With r2SCAN meta-GGA, we obtain for the (201) surface of YAlGeO5 [Pbam] an E_surf of 1.45 J/m2.